## In2GaAl3N6 (P3m1), at a pressure of 2.5 GPa
DFT (PBE) results
remark: doubtful
relative permittivity εr (electronic contribution, averaged over directions): 5.968
static refractive index n(0) averaged over directions: 2.443

## Sn2CGe (R3m)
DFT (PBEsol) results
density of electronic states g(E) within roughly 0.2 eV on either side of the Fermi level: 0.193 states/eV per atom
Fermi velocity averaged over the Fermi surface: 4.477 10⁵ m/s

## Pb2ZrTiO6 (I4/m), -1.6% (001) biaxial strain
DFT (PBEsol) results
mean atomic volume: 12.7 Å^3/atom

## ordered In0.125Ga0.875Se (P3m1), +2.4% shear, axes [1-100] and [0001]
r²SCAN+rVV10 results
computed energy gap: 1.22 eV

## ordered PdSi0.25Ge0.75 (Pm)
DFT-LDA results
density of electronic states g(E) within roughly 0.2 eV on either side of the Fermi level: 0.313 states/eV per atom

## WN (I4/mmm), -1.2% (001) biaxial strain
PET-OMAD-S (machine-learned potential) results
energy relative to the unstrained structure: 7.277 meV atom⁻¹
mean in-plane stress σ∥ (positive = tensile): -8.766 GPa

## MgSiO3 (Imm2)
HSE06 hybrid DFT results
computed minimum direct energy gap: 6.613 eV
measured: MgSiO3 (enstatite, Pbca): band gap 8.8 eV (300 K, normal-incidence specular reflectance)

## ordered Sc0.6In0.4N (R-3m), +2.4% (0001) biaxial strain
DFT (PBEsol) results
mean atomic volume: 12.2 Å^3/atom